ZrO₂(001) (monoclinic, hydroxylated, bridging OH at 7.5 nm⁻²), surface O atom (bonded to 2 Zr, and to Hf of the adsorbate; 0.7 Å below the adsorbate-free surface's top heavy atom) beside the adsorbed product of the step O-Hf(C5H5)(NMe2)2* + H2O → O-Hf(C5H5)(NMe2)(OH)* + HNMe2 (earlier: HfCp(NMe2)3 binds at O-H and loses NMe2 as HNMe2), θ = 0.93 nm⁻² / r2SCAN+rVV10 (remark: the product may have lower forms) / length of the shortest oxygen–zirconium bond 2.06 angstrom / O-Zr bond length (max) 2.19 angstrom / O–Hf bond length to the adsorbate 2.11 angstrom